Simulation summary

AuTeI (#14)
functional: OFR2
heat of formation: -0.13 eV atom⁻¹

InBa3S4Cl (#140)
functional: B3LYP
heat of formation: -2.04 eV atom⁻¹